[PBEsol] SrRuO3 [No. 74]: formation enthalpy = -1.88 eV/atom
[HSE06+D3(BJ)] AgSb2F12 [No. 2], ultrathin sheet, layer number N = 1: density of states within about 0.2 eV of the Fermi energy = 0.259 states/eV per atom
[r²SCAN+SOC] Hf3Rh2CuGaAl2 [No. 8], neutral Rh vacancy (V_Rh), 27-atom simulation cell, with respect to the elemental phases (remark: doubtful: it includes the strain energy of another functional's geometry): defect formation energy = 2.87 eV
[TM] SiGe [P63mc], neutral Ge vacancy (site 1 of 3), 36-atom cell (remark: doubtful: the moment doesn't fit the electron count, so bands are partly filled on this k-mesh): total magnetic moment per cell = 1.071 Bohr magnetons, largest atomic spin magnetic moment = 0.185 Bohr magnetons
[r2SCAN] ZrCuSiP [P4/nmm], neutral Zr vacancy, 32-atom cell, from the pure elements: defect formation energy = 4.98 eV
[PBEsol] MgSc2Au2 (100) surface [No. 127], 15.3 Å thin film: calculated Eg = 0.00 eV
[PBEsol] Ba3Mg4Zn2Sb6 [No. 157]: cell volume per atom = 30.4 Å³/atom
[HSE06] Ba2Pt5Si [No. 107], As dopant on a Si site (As_Si), substitution level 1/4: density of states within about 0.4 eV of the Fermi energy = 0.237 states/eV per atom
[PBEsol] KMnCl3 (010) surface [No. 11], 7.8 Å thin film (remark: not the ground state): CBM depth below vacuum = 3.45 eV
[r2SCAN] CaCl2 [Pbcn], Sc substituting for Ca, 1 in 8: total magnetic moment per cell = 1 Bohr magnetons, largest atomic spin magnetic moment = 0.741 Bohr magnetons
[r2SCAN] VMoTaO6 (001) surface [No. 113], 17.1 Å thin film: average nearest-neighbor distance = 1.908 angstrom, slab thickness d between the centres of the outermost atoms = 15.87 angstrom, closest atom–atom distance = 1.848 angstrom
[HSE03] LaSb, slab model of the (110) surface, t ≈ 15 Å, outermost La atoms replaced with Gd: density of states within about 0.2 eV of the Fermi energy = 0.361 states/eV per atom, spin polarization around the Fermi energy = 1.38 %, largest atomic spin magnetic moment = 7.387 Bohr magnetons
[PBEsol+DMFT] CoCrP2 [No. 26]: highest long-lived on-site d-electron moment in the paramagnetic (PM) phase = 0.776 Bohr magnetons, instantaneous d-shell moment (maximum over sites) = 2.073 Bohr magnetons, QP mass enhancement = 1.710
[optB88-vdW] Ca2BiSb [No. 160], neutral native Bi interstitial (Bi_i), 32-atom simulation cell, with respect to the elemental phases (remark: doubtful: it includes the strain energy of another functional's geometry): defect formation energy = 0.82 eV
[r2SCAN] Pd3Cu3Ga2 [Pmmm], neutral Pd-on-Ga antisite, 32-atom cell, from the pure elements: defect formation energy = 0.65 eV
[r²SCAN+rVV10] Mg2Ni3In3 [P63/mcm], neutral Mg interstitial, 32-atom cell, from the pure elements: defect formation energy = 0.00 eV
[WC] Cr2Al (10-10) surface [No. 164], 14.1 Å thin film (remark: doubtful: it includes the strain energy of another functional's geometry): specific surface energy = 3.54 J/m^2
[mBEEF] AgBrCl [Cm], sheet, 3 layers: density of states within about 0.2 eV of the Fermi energy = 0.827 states/eV per atom
[r2SCAN] Cs2MgBr4 [I4/mmm]: electron effective mass m* = 0.38 m_0
[PBEsol] ZrTi3Mn2 [P4/mmm], Fe substituting for Mn, 1 in 8: density of states within about 0.4 eV of the Fermi energy = 1.116 states/eV per atom
[PBEsol+DMFT] CrGaSe3 [No. 11]: calculated Eg = 0.95 eV
[r2SCAN] In5N4P [Cm], O substituting for N (site 4 of 4), 1 in 12: density of states within about 0.4 eV of the Fermi energy = 0.092 states/eV per atom
[HSE06] WMo8 [No. 139], neutral Mo vacancy (V_Mo) (next to 6 Mo and 2 W), 27-site supercell, μ_W at the W-rich limit (remark: doubtful: it includes the strain energy of another functional's geometry): defect formation energy = 3.93 eV
[r2SCAN] TlInF3 (110) surface [No. 12], 16.7 Å thin film: average nearest-neighbor distance = 2.208 angstrom, slab thickness d between the centres of the outermost atoms = 15.77 angstrom, closest atom–atom distance = 2.084 angstrom